Calculated properties

formula	case	method	remark	energy of the passivation reaction exchanging atoms with orthorhombic S₈ (negative if exothermic), Fermi energy at mid-gap of amorphous In₂O₃ [eV]	passivation reaction energy (negative if exothermic) from H₂S, releasing H₂, Fermi level at mid-gap of amorphous In₂O₃ [eV]
V_O with added S near the a-HfO₂/a-In₂O₃ interface	at a depth of 5.4 Å in amorphous HfO₂ from interface 1	DFT-r2SCAN	one site in one model; a nearby site is lower; a lower state of another sort isn't counted; a lower structure may be missing; the defect moves or rebonds away from this site; includes a wider rearrangement of the stack; an unsure charge correction; its depth differs with its charge; not checked against measurements	-3.14	-2.86